B_Si at the a-Ti₀.₅₀Si₀.₅₀/Si contact (plane 3, site 1, 4 Si neighbours, wide sample 1)
functional: PET-MAD (a learned potential, unrelaxed)
E_seg (bulk → site): -0.401 eV